amorphous Si3N4 with 4.3 NH2 and 4.3 NH per nm², RuO4 adsorbed on a full inhibitor layer of acetylacetone (enol) (bound by Hacac + NH2* → C5H7O2* + NH3; 3.4 per nm²), 1.16 nm² cell by optB88-vdW//r²SCAN+rVV10 (remark: not checked against measurements; one patch of a glass that a learned potential made; the slab has a lower form) -> ΔE<sub>ads</sub> for the molecularly adsorbed state (negative = stable) -0.56 eV
Co(CO)<sub>2</sub> adsorbed on the Si-terminated CoSi<sub>2</sub>(111) surface precovered with 16.1 Si atoms/nm², slab area 1.12 × 10⁻¹⁴ cm² per cell by rev-vdW-DF2 -> Bader charge on the adsorbate (net) -0.37 e, work function change upon adsorption, ΔΦ 0.05 eV, upper end of the adsorbate's harmonic vibrational spectrum 1997 cm-1
c-In<sub>2</sub>O<sub>3</sub>, Zn–H complex (Zn<sub>In</sub>–H<sub>i</sub>), charge +1, spin 1/2, on the In site with 6 O at a mean 2.19 Å, about C1 symmetry, nucleus: In with 6 O at 2.13 to 2.29 Å, 4.79 Å from the atom with the most spin by r²SCAN on HSE06 geometries (remark: the isotropic part lacks core polarization) -> Fermi contact hyperfine parameter a of ¹¹⁵In -69.0 MHz, ¹¹⁵In dipolar hyperfine coupling T (A∥ = A<sub>iso</sub> + 2T) 2.05 MHz
HfF4(100), reaction Hf(tfac)* + 3 F* → Hf vacancy + HfF3(tfac)(g) (tfac = trifluoroacetylacetonate) at a top Hf atom (originally bonded to 6 F), 1.52 nm² cell by HSE06-D3(BJ)//r²SCAN+rVV10 (remark: not checked against measurements) -> desorption energy (E<sub>des</sub>) of the etch product 3.96 eV